## amorphous Al2O3 with 7.2 OH per 100 Å² of surface, MoCl5 adsorbed on a full inhibitor layer of HCOOH (bound by HCOOH + OH* → CHO2* + H2O; 4.5 per nm²), 1.11 nm² slab cell, gas phase at 10 Pa
transition-state theory on rev-vdW-DF2//r2SCAN+rVV10 results
remark: not checked against measurements; one patch of a glass that a learned potential made; the slab has a lower form; with estimated vibrations
log10 of the equilibrium fractional coverage of the molecular (non-dissociated) precursor state at 400 °C, ignoring its reactions: -5.8

## clean TiN (100) facet, RuO4 adsorbed on a full inhibitor layer of 1,3-dimethylimidazol-2-ylidene (bound by IMe → C5H7N2* + ½ H2; 3.4 per nm²), less one molecule per cell,, 1.78 nm² slab cell, gas phase at 10 Pa
transition-state theory on rev-vdW-DF2//r2SCAN+rVV10 results
remark: not checked against measurements; its electronic state is in doubt; with estimated vibrations
log10 of the equilibrium fractional coverage of the molecular (non-dissociated) precursor state at 250 °C, ignoring its reactions: 0.0

## amorphous Ta2O5 with 4.7 OH per 100 Å² of surface, tetrakis(dimethylamido)hafnium adsorbed on a full inhibitor layer of aniline (bound by aniline + OH* → C6H6N* + H2O; 3.9 per nm²), less one molecule per cell,, 1.27 nm² slab cell, gas phase at 10 Pa
transition-state theory on optB88-vdW//r2SCAN+rVV10 results
remark: not checked against measurements; one patch of a glass that a learned potential made; the slab has a lower form; with estimated vibrations
log10 of the equilibrium fractional coverage of the molecular (non-dissociated) precursor state at 250 °C, ignoring its reactions: -6.4

## NH2/NH-terminated amorphous Si3N4 (4.3 NH2/nm², 4.3 NH/nm²), bis(ethylcyclopentadienyl)ruthenium adsorbed on a full inhibitor layer of butanoic acid (bound by nPrCOOH + NH2* → C4H7O2* + NH3; 4.3 per nm²), 1.16 nm² slab cell, gas phase at 10 Pa
transition-state theory on r2SCAN+rVV10 results
remark: not checked against measurements; one patch of a glass that a learned potential made; the slab has a lower form; with estimated vibrations
log10 of the equilibrium fractional coverage of the molecular (non-dissociated) precursor state at 250 °C, ignoring its reactions: -7.1

## amorphous HfO2 with 6.7 OH per 100 Å² of surface, (cyclopentadienyl)trimethoxohafnium adsorbed on a full inhibitor layer of bis(dimethylamino)dimethylsilane (bound by SiMe2(NMe2)2 + H* → SiC4H12N* + C2H7N; 1.7 per nm²), less one molecule per cell,, 1.19 nm² slab cell, gas phase at 10 Pa
transition-state theory on ωB97M-V//r2SCAN+rVV10 results
remark: not checked against measurements; one patch of a glass that a learned potential made; with estimated vibrations
log10 of the equilibrium fractional coverage of the molecular (non-dissociated) precursor state at 250 °C, ignoring its reactions: 0.0

## Mo (110), bare, MoCl5 adsorbed on a full inhibitor layer of ethanol (bound by EtOH → C2H5O* + ½ H2; 5.9 per nm²), less one molecule per cell,, 1.54 nm² slab cell, gas phase at 10 Pa
transition-state theory on optB88-vdW//r2SCAN+rVV10 results
remark: not checked against measurements; the inhibitors move aside, over an unknown barrier; the reference layer relaxed to a lower form; with estimated vibrations
log10 of the equilibrium fractional coverage of the molecular (non-dissociated) precursor state at 400 °C, ignoring its reactions: 0.0

## amorphous SiO2 with 4.1 OH per nm², HfI4 adsorbed on a full inhibitor layer of acetic acid (bound by AcOH + OH* → C2H3O2* + H2O; 3.4 per nm²), less one molecule per cell,, 1.45 nm² cell, gas at 10 Pa
transition-state theory on optB88-vdW//r2SCAN+rVV10 results
remark: not checked against measurements; one patch of a glass that a learned potential made; the slab has a lower form; with estimated vibrations
log10 of the equilibrium fractional coverage of the molecular (non-dissociated) precursor state at 250 °C, ignoring its reactions: -0.8

## Ru (0001), bare, tricarbonyl(1,3-cyclohexadiene)ruthenium adsorbed on a full inhibitor layer of ethanol (bound by EtOH → C2H5O* + ½ H2; 5.7 per nm²), less one molecule per cell,, 1.57 nm² slab cell, gas phase at 10 Pa
transition-state theory on r2SCAN+rVV10 results
remark: not checked against measurements; it binds more strongly between the inhibitors; with estimated vibrations
log10 of the equilibrium fractional coverage of the molecular (non-dissociated) precursor state at 250 °C, ignoring its reactions: -8.4